compound, space group, case, experiment, functional, remark, result
CaF2-type nickel disilicide, -, +0.75% shear strain between [001] and [110], -, GGA-PBE, -, mean distance to the nearest neighbour 2.353 Å; shortest distance from Si to its first shell of neighbours 2.353 Å; longest distance from Si to its first shell of neighbours 2.361 Å
CuZnS₂, "Pmc2₁, no. 26", "-2.25% uniaxial strain along [100], other dimensions held", -, GGA-PBE, -, "density of states within about 0.2 eV of the Fermi level 0.625 states/eV per atom; energy relative to the unstrained cell 3.286 meV/atom; uniaxial stress, positive in tension -2.413 GPa"
AlCu, P4/mmm, -, -, GGA-PBE, -, density of states within about 0.2 eV of the Fermi level 0.341 states/eV per atom; mean Fermi velocity 9.605 10⁵ m/s
Ir4SiGe3, Pm, -, -, r2SCAN meta-GGA, -, volume 15.3 Å³/atom
Ba₂VRuO₆, "P4/mmm, no. 123", -, -, DFT-LDA, -, density of states within about 0.2 eV of the Fermi level 0.473 states/eV per atom; largest spin moment on one atom 0.673 μB
Al₃NPAs, "P3m1, no. 156", -2.4% uniaxial strain along [0001], -, PET-OMat-S+D3(BJ) (machine-learned potential), -, volume 17.2 Å³/atom
Bi2Te3, -, "sheet, +1% biaxial strain in its plane", -, PW91, -, lowest optical phonon at the zone centre (negative if imaginary) 34.40 cm⁻¹
TiW₃C₂N₂, "P3m1, no. 156", -0.8% uniaxial strain along [1-100], -, GGA-PBEsol, -, "density of states within about 0.2 eV of the Fermi level 0.358 states/eV per atom; energy relative to the unstrained cell 1.172 meV/atom; uniaxial stress, positive in tension -4.404 GPa"
palladium, -, "-3% biaxial strain in the (001) plane, other dimensions held", -, GFN1-xTB (tight binding), -, "energy relative to the unstrained cell 27.04 meV/atom; mean in-plane stress, positive in tension -10.59 GPa"
ordered Hg₀.₅Mg₀.₅Te, "R3m, no. 160", -, -, r2SCAN meta-GGA, -, shear modulus (Hill average) 13.53 GPa; Young's modulus (Hill average) 36.34 GPa; elastic constant C11 62.05 GPa; elastic constant C12 30.51 GPa; elastic constant C13 25.20 GPa
BaAg₂Se₂, "I4/mmm, no. 139", +1% biaxial strain in the (001) plane, -, SevenNet-0 (machine-learned potential), without LO-TO splitting, highest zone-center phonon frequency 141 cm-1
ε-bismuth trioxide, "Pccn, no. 56", -, Bi2O3 (phase not stated): band gap = 2.8 eV (n-type electrode), GGA-PBEsol, -, calculated band gap 2.25 eV
ordered Ge₀.₂₅Si₀.₇₅O₂, "Cmmm, no. 65", +0.8% biaxial strain in the (001) plane, -, GGA-PBE, -, mean electron effective mass 0.42 m_e
ordered Mg₀.₅Zn₀.₅O, "P3m1, no. 156", -, -, DFT-LDA, doubtful: it includes the strain energy of another functional's geometry, formation energy -2.36 eV/atom
Fe2RuPd, Pmmm, -, -, PET-OMat-S (machine-learned potential), without LO-TO splitting, highest zone-center phonon frequency 224 cm-1
indium gallium zinc oxide, "R3m, no. 160", -, InGaZnO4 (R-3m): band gap = 3.5 eV (single crystal), PBE0, -, calculated band gap 3.85 eV
Cd3ZnSe4, Pm, -, -, WC, -, calculated band gap 0.55 eV
Ni₃Sn₂Sb₂, "C2/m, no. 12", -3% uniaxial strain along [001], -, r2SCAN meta-GGA, -, volume 17.9 Å³/atom
ordered InGa₀.₅Al₀.₅Se₃, "P6̄m2, no. 187", -, -, SevenNet-0 (machine-learned potential), -, volume 25.4 Å³/atom
Ti2Pt2GeSi, P-4m2, -, -, PW91, -, lowest optical phonon at the zone centre (negative if imaginary) 110.5 cm⁻¹
Tl4AgAlH8, Cmmm, -, -, PET-MAD-S 1.6 (machine-learned potential), -, formation energy 0.36 eV/atom
PtNiGe₂, "P2₁/c, no. 14", -1.2% uniaxial strain along [001], -, GGA-PBEsol, -, longest distance from Ni to its first shell of neighbours 2.884 Å; mean transverse strain 0.472 %
cadmium metastannate, "R32, no. 155", -3% biaxial strain in the (0001) plane, -, MACE-MPA-0 (machine-learned potential), -, "energy relative to the unstrained cell 20.72 meV/atom; mean in-plane stress, positive in tension -8.365 GPa"
IrCu₃, "Cmmm, no. 65", at 4 GPa, -, GGA-PBEsol, -, volume 12.2 Å³/atom
ordered MoS₀.₅Se₀.₇₅Te₀.₇₅, "P3m1, no. 156", -, -, rVV10, -, elastic constant C44 14.38 GPa; Poisson's ratio (Hill average) 0.248
GeSc2SeTe3, Imm2, -3.6% biaxial strain in the (001) plane, -, SevenNet-l3i5 (machine-learned potential), -, volume 27.1 Å³/atom
ordered Hf₀.₅Zr₀.₅Se₂, -, atomically thin sheet, -, HSE06@PBE, -, electron affinity 4.70 eV
K₄HI₃, "P4/mmm, no. 123", -, -, GGA-PBEsol, -, volume 39.8 Å³/atom
ScPtSb, F-43m, on the lattice of ScNiSb, -, GGA-PBEsol, -, elastic constant C44 85.23 GPa; Poisson's ratio (Hill average) 0.350; longitudinal speed of sound in a polycrystal 5.462 km/s; transverse speed of sound in a polycrystal 2.621 km/s; elastic Debye temperature 333.1 K
barium ferroniobate, "P4/mmm, no. 123", "+1.6% biaxial strain in the (110) plane, other dimensions held", -, AM05, -, calculated band gap 0.00 eV
W7Mo, P-4m2, -, -, GGA-PBEsol, doubtful, density of states within about 0.2 eV of the Fermi level 0.399 states/eV per atom
K2NiF4-type dibarium stannate, -, "-3.6% biaxial strain in the (001) plane, other dimensions held", -, vdW-DF-C09, -, calculated smallest direct gap 3.168 eV